Calculated properties

Ti-site-substituted BaTiO3 in the perovskite structure (1 Sn per 8 f.u.), fully optimized at 0 GPa, R3m space group | r2SCAN+rVV10 (remark: not checked against measurements) | Ti effective coordination number 5.1 | greatest distance of any Ti atom from its ideal site 0.19 Å | average length of the bonds to tin 2.067 Å | shortest Sn–ligand distance 2.061 Å | Sn effective coordination number 6 | greatest distance of any Sn atom from its ideal site 0.05 Å